Calculated properties

At the DFT (r2SCAN) level, silver phosphide (Ag3P) (space group #25) shows a heat of formation of 0.24 eV atom⁻¹.

At the DFT-PBEsol level, potassium thallium indium carbide (KTlIn2C2) (space group #187) shows a heat of formation of 0.85 eV atom⁻¹.

At the r2SCAN+D3(BJ) level, ordered BiSbSe0.5Te2.5 (space group #8) (remark: doubtful: it includes the strain energy of another functional's geometry) shows a heat of formation of -0.21 eV atom⁻¹.

At the SevenNet-l3i5 (machine-learned potential) level, hafnium niobium titanium oxide (HfNbTi2O8) (space group #8) shows a heat of formation of -3.01 eV atom⁻¹.

According to PW91, intermetallic AuCu3Sn4 (space group #10) has a heat of formation of -0.07 eV atom⁻¹.

According to MACE-MPA-0 (machine-learned potential), ordered PtSi0.25Ge0.75 (space group #6) has a heat of formation of -0.53 eV atom⁻¹.

At the rSCAN level, ordered In0.5Al0.5P0.25Sb0.75 (space group #25) (remark: doubtful: it includes the strain energy of another functional's geometry) shows a heat of formation of -0.29 eV atom⁻¹.

According to DFT-PBEsol, HfGeTiO6 (space group #156) (remark: doubtful: it includes the strain energy of another functional's geometry) has a heat of formation of -2.57 eV atom⁻¹.

At the WC level, In2GaAs3 (space group Imm2) (remark: doubtful: it includes the strain energy of another functional's geometry) shows a heat of formation of -0.23 eV atom⁻¹.

At the DFT-PBEsol level, Re2AlB2 (space group Cmmm) shows a heat of formation of -0.24 eV atom⁻¹.

According to DFT-PBEsol, ordered Sc0.6Al0.4N (space group #139) has a heat of formation of -1.67 eV atom⁻¹.

In experiments on AlSb (F-43m), the formation enthalpy is -50.4 kJ/mol (zincblende, 298.15 K). According to DFT-PBE, aluminum antimonide (AlSb) has a heat of formation of -0.19 eV atom⁻¹.

At the DFT-PBE level, ytterbium zirconium tungsten oxide (YbZrWO6) (space group #99) shows a heat of formation of -2.79 eV atom⁻¹.

According to PBE+U, lithium lanthanum manganese oxide (LiLaMn2O6) (space group #26) has a heat of formation of -2.40 eV atom⁻¹.

According to DFT (LDA), ordered In0.5Ga0.5Sb (space group #156) has a heat of formation of -0.08 eV atom⁻¹.

According to MACE-MPA-0 (machine-learned potential), strontium hafnium tin oxide (Sr2HfSnO6) (space group #12) has a heat of formation of -2.98 eV atom⁻¹.